Simulation summary

According to RPA@r²SCAN, ZrTiNSe (space group No. 160) (remark: doubtful: it includes the strain energy of another functional's geometry) has a formation energy of -1.48 eV/atom.
At the PET-OMAD-S (machine-learned potential) level, Pt2CuAu (space group No. 139) shows a formation energy of -0.02 eV/atom.
According to TM, MgAl2B6 (space group P6/mmm) has a formation energy of -0.15 eV/atom.
At the r²SCAN level, Si4CGe3 (space group No. 38) shows a formation energy of 0.24 eV/atom.
At the DFT-LDA level, AuCuSn (space group No. 139) shows a formation energy of -0.13 eV/atom.
According to TM, Cd3S2Se (space group No. 15) (remark: doubtful: it includes the strain energy of another functional's geometry) has a formation energy of -0.57 eV/atom.
According to HSE, Zn5NiO6 (space group No. 12) has a formation energy of -1.42 eV/atom.
At the MACE-MPA-0 (machine-learned potential) level, Cs3CdH5 (space group No. 140) shows a formation energy of -0.24 eV/atom.
According to BEEF-vdW, Y3HfZr2P6 (space group C2/m) has a formation energy of -1.49 eV/atom.
According to GGA-PBEsol, MgLu2Zn (space group No. 123) has a formation energy of -0.17 eV/atom.
According to rSCAN, Ti6Al2As (space group No. 189) (remark: doubtful: it includes the strain energy of another functional's geometry) has a formation energy of -0.53 eV/atom.
According to HSE, Y2LaInO (space group No. 123) (remark: doubtful: it includes the strain energy of another functional's geometry) has a formation energy of -1.48 eV/atom.
At the r²SCAN level, MgCu4Sn (space group No. 216) shows a formation energy of -0.12 eV/atom.
According to HSE, BaSrPd2P2 (space group No. 164) has a formation energy of -1.09 eV/atom.
At the GGA-PBEsol level, HfSi2C3 (space group No. 25) shows a formation energy of -0.05 eV/atom.
At the r²SCAN level, Na2GeMoN4 (space group I-4) shows a formation energy of -0.45 eV/atom.
At the WC level, CsCdSb (space group No. 194) (remark: doubtful: it includes the strain energy of another functional's geometry) shows a formation energy of -0.38 eV/atom.
According to DFT-LDA, BaVNiP2 (space group No. 119) (remark: doubtful: it includes the strain energy of another functional's geometry) has a formation energy of -0.94 eV/atom.
According to PET-OMat-S (machine-learned potential), TiPtCoAl (space group No. 216) (remark: not the ground state) has a formation energy of -0.78 eV/atom.
According to MACE-MPA-0+D3(BJ) (machine-learned potential), LiIrTe2 (space group No. 194) has a formation energy of -0.38 eV/atom.
According to HSE, In3Ga2Sb5 (space group R3m) has a formation energy of -0.21 eV/atom.
At the optB88-vdW level, ZrCuSi2 (space group No. 129) shows a formation energy of -0.47 eV/atom.
According to optPBE-vdW, Na2ZnSiSe2S2 (space group No. 5) has a formation energy of -0.95 eV/atom.
According to PBEsol+D3(BJ), Li2HgSiSe4 (space group I-42m) has a formation energy of -0.68 eV/atom.
At the PET-OMat-S (machine-learned potential) level, SrPdNi4 (space group No. 187) shows a formation energy of -0.08 eV/atom.
At the GGA-PBEsol level, Sr3CaGe4 (space group No. 8) shows a formation energy of -0.67 eV/atom.
According to vdW-DF3-opt1, AuIrSe2 (space group No. 166) (remark: doubtful: it includes the strain energy of another functional's geometry) has a formation energy of -0.17 eV/atom.
According to r²SCAN, Ti2PtAgAl2 (space group No. 187) has a formation energy of -0.57 eV/atom.
At the PET-MAD-S 1.6 (machine-learned potential) level, TiAl2Si2 (space group No. 164) shows a formation energy of -0.09 eV/atom.
According to HSE, MgLa3N (space group Pm-3m) has a formation energy of -0.66 eV/atom.
At the SevenNet-l3i5 (machine-learned potential) level, ZrTiF6 (space group No. 225) (remark: not the ground state) shows a formation energy of -3.40 eV/atom.
According to HSE, Ba2BiTaO6 (space group C2/m) has a formation energy of -2.58 eV/atom.